First-principles data

Formula; Symmetry; System; Method; Tensile surface stress averaged over directions [N/m]
rock-salt PrAs; -; (111)-oriented surface, a half layer of Pr termination above As; r2SCAN+rVV10; -0.5
HfTe3; P21/m; (100) surface, ending in Te over Te and Hf; r2SCAN+rVV10; -0.1
Ru2Mg4LiH13; P63/mmc; (0001)-oriented surface, MgH3 termination above Ru; DFT-r2SCAN; 0.0
IrSrGe3; I4mm; (100)-oriented surface, IrSrGe3 termination above IrSrGe3; DFT-r2SCAN; 1.3
low-temperature Sn2Co3; -; (001)-oriented surface, Sn termination above 3 Co; DFT-r2SCAN; 0.4
Ga2AuSc2; P4/mbm; (100)-oriented surface, a half layer of Au termination above Ga; DFT-r2SCAN; 1.5
Ga; Cmce; (001)-oriented surface, Ga termination above Ga; DFT-r2SCAN; 1.7
CoMo2B2; Immm; (011)-oriented surface, a half layer of Co termination above MoB; DFT-r2SCAN; 3.5
NaCl-type BiLa; -; (110)-oriented surface, a half layer of BiLa termination above BiLa; r2SCAN+rVV10; 0.5
NiNa3H5; Cmcm; (111)-oriented surface, Na termination above Na; DFT-r2SCAN; 0.2
Ca2MgPt2; Immm; (011) surface, ending in half a plane of Mg over Pt; DFT-r2SCAN; 0.8
Pd3Ca2Ge; R-3m; (10-11)-oriented surface, a half layer of Pd termination above Ca; DFT-r2SCAN; 2.2
Ba2O2F2; C2/m; (001)-oriented surface, F termination above Ba; DFT-r2SCAN; 0.9
Cu2BiBa2S5; C2/m; (010)-oriented surface, Cu2BiBa2S5 termination above Cu2BiBa2S5; DFT-r2SCAN; 0.6
Ga5Y3; Pnma; (110)-oriented surface, Ga termination above a half layer of Ga, Ga and YGa; DFT-r2SCAN; 1.0
SrLi2GeS4; I-42m; (101)-oriented surface, a half layer of Sr termination above S; DFT-r2SCAN; 0.1